Within HSE06 on r2SCAN geometries, an In atom (bonded to 5 O at 2.07 to 2.16 Å) in amorphous In-Zn oxide (In:Zn = 2:1) (defect-free, quenched sample 4) (remark: such values missed their lab check, which had only other elements; a learned potential made the glass) is found to have a C_Q(¹¹⁵In) of 200 MHz.
A Ta atom (in Cl3Ta; bonded to 3 Cl, and to 3 N of the surface) of the adsorbed product of the step N-TaCl4* + H → N-TaCl3* + HCl (earlier: TaCl5 binds at N-H and loses Cl as HCl) on θ-TaN(0001), with a full layer of NH in the places of the next N (coverage 1.12 per nm²) was studied in r2SCAN ΔSCF on r2SCAN+rVV10 geometries (remark: its lab check passed, but had no case like this; an idealized termination; the program warned about the relaxation's electronic state; the slab is probably too thin, so it may be 0.4 eV off; its calibration, in a metal, may not carry over; the product may have lower forms; less sure for a transition metal in a compound), where its Ta 4f7/2 binding energy (referenced to the Fermi level, calibrated to one measured line) equals 24.47 eV.
P in an interstitial position in luzonite-type Ga3AlAs4 (atomically ordered alloy) was studied in hybrid DFT (HSE06) (remark: a lower state may be missing; a charge may not be stable; this method missed its lab check on levels), where its zero-phonon line for hole capture in charge state 0 equals 0.85 eV, its E_rel (h⁺ capture at q = 0) equals 0.87 eV, its mean phonon energy ħω for hole capture at q = 0 equals 12 meV, its Huang–Rhys factor (lower bound) for hole capture in the 0 charge state equals 74.2 and its classical energy barrier for hole capture by multiphonon emission at charge 0 equals 0.00 eV.
The etch step (*Si)2(*SiH)SiI + HI(g) → (*Si)(*SiH)SiI2 + *SiH (HI breaking the Si-Si back bond) on H-terminated Si(100)-(2×1) (one H per dimer atom) (in-plane cell area of 1.18 nm²) was studied in rev-vdW-DF2//r2SCAN+rVV10 (remark: r2SCAN+rVV10 missed its lab check on barriers; a lower path may exist), where its activation energy from the adsorbed state equals 1.41 eV, its transition-state energy minus the sum of the isolated reactant energies equals 1.20 eV, its reverse barrier equals 0.36 eV and its overall activation barrier ΔE‡ (largest uphill difference between any state and a subsequent one) equals 1.41 eV.
Within HSE06 ΔSCF on r2SCAN geometries, a Ca atom occupying a Ga lattice site next to a Be atom occupying a Ga lattice site in monoclinic gallium sesquioxide (charge 0, on the Ga site with 4 O at 1.84 to 1.87 Å and the Ga site with 6 O at 1.94 to 2.08 Å, atom: Ca with 6 O at 2.15 to 2.43 Å, part of the defect) (remark: such values missed their lab check, which had only other elements) is found to have a Ca 2p core-level shift with respect to Ca_Ga in the -1 charge state of 1.11 eV.
Within B3LYP-D4/C-PCM, the second transition state in the aqueous cleavage of the Si-O bond of Si(CH3)3-OH (a cluster model of a low-k organosilicate) by OH⁻ (3 further explicit waters, etchant at 1 mol/L, associative path; at this point: Si-O breaks) is found to have a Si–O distance to the leaving group of 2.319 angstrom and a magnitude of the imaginary vibrational frequency of 113 cm⁻¹.
Within r2SCAN on HSE06 geometries, an Os atom occupying a Mg lattice site in B1 magnesium monoxide (charge +1, spin 1/2, about D4h symmetry, nucleus: Os with 6 O at 2.07 to 2.14 Å, part of the defect and with the most spin) is found to have a net unpaired spin inside the atomic Voronoi polyhedron of 0.756 electrons.
Within DFT (r2SCAN), diffusion of the pair of substitutional W and a vacancy on Al sites along the Σ3 (112)[1-10] symmetric tilt grain boundary in L12 Al3Sc (remark: not checked against measurements) is found to have a segregation energy referenced to the identical defect in bulk Al3Sc (negative values favor segregation) of -1.35 eV.